Computed values

Compound; Space group; System; Method; Theoretical bandgap energy [eV]; experiment
CaSnHgO2Cl2; No. 8; -; HSE12s; 3.28; -
zinc tantalate; No. 44; (100)-oriented surface, slab thickness = 8.4 Å; HSE06; 4.81; bulk ZnTa2O6 (Pbcn): band gap = 4.36 eV
La3In2Ge; No. 164; (10-10)-oriented surface, slab thickness = 18.6 Å; r²SCAN; 0.00; -
Cd3Zn2TeSe4; Cm; -; HSE06; 1.40; -